At the MACE-MPA-0 (machine-learned potential) level, Ba$_{4}$AsO$_{6}$ in #167 shows a ΔH$_{f}$ of -2.32 eV per atom.
At the r²SCAN level, MgInSnP in P4mm shows a ΔH$_{f}$ of -0.13 eV per atom.
At the GGA-PBEsol level, Cu$_{2}$PbSeS$_{2}$ in #9 shows a ΔH$_{f}$ of -0.23 eV per atom.
According to PET-OMat-S (machine-learned potential), LuCo in #63 has a ΔH$_{f}$ of -0.27 eV per atom.
According to HSE, TiV$_{4}$Cr in #216 has a ΔH$_{f}$ of 0.34 eV per atom.
Experimentally, Ni3Ge (Pm-3m) has a formation enthalpy of -117 kJ/mol. At the HSE level, Ni$_{3}$Ge in #194 shows a ΔH$_{f}$ of -0.21 eV per atom.
According to SevenNet-0 (machine-learned potential), Hf$_{2}$Ti$_{2}$Hg$_{2}$AlGa in #25 has a ΔH$_{f}$ of -0.31 eV per atom.
At the GGA-PBEsol level, PbCdTeSe in #123 shows a ΔH$_{f}$ of -0.31 eV per atom.
According to r²SCAN, BaMg$_{5}$Au$_{2}$ in #71 has a ΔH$_{f}$ of -0.47 eV per atom.
According to GGA-PBEsol, Zn$_{2}$AsN$_{3}$ in #36 has a ΔH$_{f}$ of -0.04 eV per atom.
At the HSE level, Mg$_{2}$PbZnTe$_{4}$ in #8 (remark: doubtful: it includes the strain energy of another functional's geometry) shows a ΔH$_{f}$ of -0.69 eV per atom.
According to r²SCAN, NbMoS$_{4}$ in #164 (remark: doubtful: it includes the strain energy of another functional's geometry) has a ΔH$_{f}$ of -1.05 eV per atom.
According to vdW-DF-cx, MgGeS2 in P4/mmm has a ΔH$_{f}$ of -1.05 eV per atom.
At the RPA@r²SCAN level, NbMo$_{2}$Ni in #166 shows a ΔH$_{f}$ of 0.32 eV per atom.
According to GGA-PBEsol, Al$_{4}$MnCu in #123 has a ΔH$_{f}$ of -0.19 eV per atom.
At the r²SCAN level, Co2Cu2In2BiSb in P1 (P1 order with 67% unlike pairs) shows a ΔH$_{f}$ of 0.20 eV per atom.
Measurements on GeSe (Pnma) find a formation enthalpy of -50.3 kJ/mol (298.15 K, fluorine combustion calorimetry). According to DFT-LDA, germanium selenide in #51 has a ΔH$_{f}$ of -0.11 eV per atom.
At the RPA@r²SCAN level, IrSi$_{2}$ in #225 shows a ΔH$_{f}$ of -0.42 eV per atom.
At the SG4 level, MoHf$_{2}$Se$_{3}$Te$_{3}$ in #156 (remark: doubtful: it includes the strain energy of another functional's geometry) shows a ΔH$_{f}$ of -0.81 eV per atom.
In experiments on HgSe (F-43m), the formation enthalpy is -59 kJ/mol, or -0.306 eV/atom (cubic). At the MACE-MPA-0+D3(BJ) (machine-learned potential) level, zinc blende mercury selenide in #216 shows a ΔH$_{f}$ of -0.19 eV per atom.
At the vdW-DF level, Pb$_{7}$S$_{3}$Se$_{3}$Te in #160 (remark: doubtful: it includes the strain energy of another functional's geometry) shows a ΔH$_{f}$ of -0.65 eV per atom.
According to r²SCAN, ReMoPAs$_{3}$ in #8 has a ΔH$_{f}$ of -0.18 eV per atom.
According to AM05, Ni$_{2}$Cu$_{4}$In$_{7}$Sn in #6 (remark: doubtful: it includes the strain energy of another functional's geometry) has a ΔH$_{f}$ of 0.09 eV per atom.
At the PET-OMAD-S (machine-learned potential) level, Be$_{3}$CdZn$_{3}$S$_{7}$ in #160 shows a ΔH$_{f}$ of -0.85 eV per atom.
At the SOGGA level, Pb$_{6}$CdTe$_{7}$ in #139 (remark: doubtful: it includes the strain energy of another functional's geometry) shows a ΔH$_{f}$ of -0.30 eV per atom.
According to r²SCAN, PZT 50/50 in #225 has a ΔH$_{f}$ of -2.64 eV per atom.
At the r²SCAN level, Nb$_{2}$CoNiSi$_{2}$ in #166 shows a ΔH$_{f}$ of -0.07 eV per atom.
At the LAK level, lead manganese tungstate in #225 (remark: doubtful: it includes the strain energy of another functional's geometry) shows a ΔH$_{f}$ of -1.99 eV per atom.
At the GGA-PBEsol level, Mg$_{4}$CdHgBe$_{2}$Se$_{8}$ in #6 shows a ΔH$_{f}$ of -0.82 eV per atom.
At the PET-OMat-S (machine-learned potential) level, B3AlP3As in Pmm2 shows a ΔH$_{f}$ of -0.21 eV per atom.
At the GGA-PBEsol level, FeCdSn$_{5}$ in #40 shows a ΔH$_{f}$ of 0.05 eV per atom.
At the r²SCAN-L level, Mg$_{4}$IrCu$_{3}$ in #123 shows a ΔH$_{f}$ of -0.18 eV per atom.